Simulation summary

r2SCAN predicts that AlAsO₄ in Cmmm has a m_e* of 0.33 m_e.